Simulation summary

Ni on a lattice site (Ni_{Si}) in silicon-I (charge -2, spin 1, about C3v symmetry, nucleus: Si with 1 Ni at 2.26 Å and 3 Si at 2.33 to 2.34 Å, 2.26 Å from the atom with the most spin) was studied in PBEsol on HSE06 geometries (remark: rough, as it's sensitive to the k-mesh; the isotropic part lacks core polarization), where its ²⁹Si Fermi contact term equals -2.44 MHz and its ²⁹Si dipolar hyperfine coupling T (A∥ = a_iso + 2T) equals -1.85 MHz.